Simulation summary

## reaction Ti(CH3)2Cp2(g) + 2 SiH3CH3(g) → TiSi2(s) + 14/5 CpH(g) + 28/5 H2(g)
r2SCAN+rVV10//rev-vdW-DF2 results
remark: this method missed its lab check, putting depositions too far uphill
electronic reaction energy: 3.64 eV
reaction free energy with each gas at 1 bar (200 °C): 0.01 eV
reaction free energy with each gas at 1 bar (300 °C): -0.62 eV
reaction free energy with each gas at 1 bar (400 °C): -1.24 eV